Simulation summary

## InAlO<sub>3</sub> (No. 221)
MACE-MPA-0 (machine-learned potential) results
shear modulus (Hill average): 76.20 GPa
Young's modulus (Hill average): 194.7 GPa
elastic constant C11: 238.7 GPa
elastic constant C12: 99.76 GPa
elastic constant C44: 81.04 GPa
Poisson's ratio (Hill average): 0.278

## Mg<sub>2</sub>TiSiO<sub>6</sub> (No. 146)
MACE-MPA-0 (machine-learned potential) results
shear modulus (Hill average): 94.07 GPa
Young's modulus (Hill average): 237.7 GPa
elastic constant C11: 348.4 GPa
elastic constant C12: 134.3 GPa
elastic constant C13: 72.86 GPa
elastic constant C33: 275.9 GPa